PBEsol gives Ga2In2PAs3 in Pmm2 a lattice parameter a of 4.101 Å, a b-axis length of 8.233 Å, a c-axis lattice parameter of 5.838 Å, a density of 5.263 g cm⁻³, a ⟨dNN⟩ of 2.471 Å and a mean interatomic distance between gallium and its 4 nearest neighbouring atoms of 2.454 Å. SevenNet-l3i5+D3(BJ) (machine-learned potential) gives ScNaRbCsF6 in F-43m a bulk modulus B0 of 38 GPa.